We ran DFT-PBE on the Si2CGe(11-20) surface (R3m) (7.1 Å film) and found that its average distance from each atom to its closest neighbor is 2.008 Å, its film thickness t from the outermost nuclear positions is 6.538 Å and its shortest nearest-neighbor distance is 1.823 Å.
When a 2D sheet of AsSbCl3I3 (P3) (1 layer) is calculated with r2SCAN+D3(BJ), the average distance from each atom to its closest neighbor is 2.498 Å, the distance between the outermost atomic planes is 3.393 Å and the a-axis lattice constant is 7.369 Å.
When the (110) face of stishovite (silica) (P42/mnm) (8.9 Å film) is calculated with DFT-PBEsol, the average distance from each atom to its closest neighbor is 1.734 Å, the film thickness t from the outermost nuclear positions is 8.257 Å and the shortest nearest-neighbor distance is 1.675 Å.
When the In3PSb2(100) surface (I-4m2) (4.5 Å film) is calculated with DFT-PBE, the average distance from each atom to its closest neighbor is 2.682 Å, the film thickness t from the outermost nuclear positions is 3.980 Å and the shortest nearest-neighbor distance is 2.505 Å.
We ran DFT-PBE on the CsCl-type LaHg(110) surface (Pm-3m) (11.1 Å film) and found that its average distance from each atom to its closest neighbor is 3.307 Å, its film thickness t from the outermost nuclear positions is 8.252 Å and its shortest nearest-neighbor distance is 3.248 Å.
We ran DFT-PBEsol on the orthorhombic dimolybdenum carbide(001) surface (7.8 Å film) and found that its average distance from each atom to its closest neighbor is 2.060 Å, its film thickness t from the outermost nuclear positions is 6.338 Å and its shortest nearest-neighbor distance is 2.030 Å.
We ran r2SCAN+D3(BJ) on a 2D sheet of 1T-tin diselenide (P-3m1) (1 layer) and found that its average distance from each atom to its closest neighbor is 2.712 Å, its distance between the outermost atomic planes is 3.155 Å and its a-axis lattice constant is 3.820 Å.
When the (11-20) surface of In5P3As2 (R3m) (8.6 Å film) is calculated with DFT-PBE, the average distance from each atom to its closest neighbor is 2.585 Å, the film thickness t from the outermost nuclear positions is 7.208 Å and the shortest nearest-neighbor distance is 2.543 Å.
We ran DFT-PBEsol on the (010) surface of TaNbW2Mo2 (Amm2) (4.5 Å film) and found that its average distance from each atom to its closest neighbor is 2.598 Å, its film thickness t from the outermost nuclear positions is 2.322 Å and its shortest nearest-neighbor distance is 2.522 Å.
When the Co6MoSi6(10-11) surface (P6/mmm) (3.7 Å film) is calculated with DFT-PBE, the average distance from each atom to its closest neighbor is 2.232 Å, the film thickness t from the outermost nuclear positions is 4.217 Å and the shortest nearest-neighbor distance is 2.159 Å.
When the C49 zirconium disilicide(001) surface (5.5 Å film) is calculated with DFT-PBEsol, the average distance from each atom to its closest neighbor is 2.530 Å, the film thickness t from the outermost nuclear positions is 3.816 Å and the shortest nearest-neighbor distance is 2.372 Å.
We ran DFT-PBEsol on the PtNi3Al4(110) surface (P4/mmm) (6.1 Å film) and found that its average distance from each atom to its closest neighbor is 2.465 Å, its film thickness t from the outermost nuclear positions is 4.399 Å and its shortest nearest-neighbor distance is 2.386 Å.
When a sheet of ZrNI (R-3m) (2 layers) is calculated with PBE+D3(BJ), the average distance from each atom to its closest neighbor is 2.458 Å, the distance between the outermost atomic planes is 17.38 Å and the average layer-to-layer distance is 10.42 Å.
We ran DFT-PBE on the CsCl-type TaW(110) surface (6.9 Å film) and found that its average distance from each atom to its closest neighbor is 2.777 Å, its film thickness t from the outermost nuclear positions is 4.531 Å and its shortest nearest-neighbor distance is 2.768 Å.
We ran DFT-PBEsol on the Ta2V(001) surface (Fmmm) (19.9 Å film) and found that its average distance from each atom to its closest neighbor is 2.634 Å, its film thickness t from the outermost nuclear positions is 17.38 Å and its shortest nearest-neighbor distance is 2.594 Å.
When the bcc indium(110) surface (13.4 Å film) is calculated with DFT-PBE, the average distance from each atom to its closest neighbor is 3.286 Å, the film thickness t from the outermost nuclear positions is 10.77 Å and the shortest nearest-neighbor distance is 3.286 Å.